formula	symmetry	system	method	work function [eV]
NbGeH	P-6m2	(11-22) face	r²SCAN	4.29
Ni3As2	P-4m2	(210) surface, no spin	r²SCAN	4.94
CrHfB4	P6/mmm	(10-12) face	r²SCAN	4.56
AlCu7	Fm-3m	(110) face	r²SCAN	4.46
Sn2Ti5C3	R-3m	(01-12) face	r²SCAN	3.93
L21 FeRu2Si	-	(211) face	r²SCAN	4.42
LaBa3O4	C2/m	(11-1) face	r²SCAN	2.27
YRh2Si	Fm-3m	(110) surface	r²SCAN	3.38
Cu4Lu3Si4	Immm	(011) face	r²SCAN	3.93
Pd13Ge2	P-1	(023) surface	r2SCAN+rVV10	5.10
Cu4Pd	P4_2/m	(122) face	r²SCAN	4.84
Ti3Ta2B6	Cmmm	(101) surface	r²SCAN	4.26